formula  space group  theory  mean atomic volume of the structure optimised with a machine-learned potential and not with DFT [A^3/atom]  ΔE_f with both energy and relaxation from an ML potential instead of DFT [eV atom⁻¹]  ΔE_MLIP vs. competing phases (MLIP-relaxed, not DFT-relaxed) [meV atom⁻¹]
Hf2CSb2  P-3m1  a learned potential, on a structure that the potential relaxed and DFT didn't  20.46  -0.711  68